Calculated properties

* O2Sc2Te in P63/mmc, no. 194: r2SCAN+rVV10 density 5.27 g/cm³, energy above competing phases 87 meV/atom, cohesive energy 6.33 eV/atom
* Co2Sb2Se5 in P21/m, no. 11: r2SCAN+rVV10 density 5.67 g/cm³, energy above competing phases 102 meV/atom, cohesive energy 3.46 eV/atom
* GeN4Si2 in P63/m, no. 176: r2SCAN density 3.99 g/cm³, energy above competing phases 2 meV/atom, cohesive energy 5.53 eV/atom
* AlN2Ti in R-3m, no. 166: r2SCAN density 4.79 g/cm³, energy above competing phases 216 meV/atom, cohesive energy 6.03 eV/atom, states at Fermi level 0.32 per eV per atom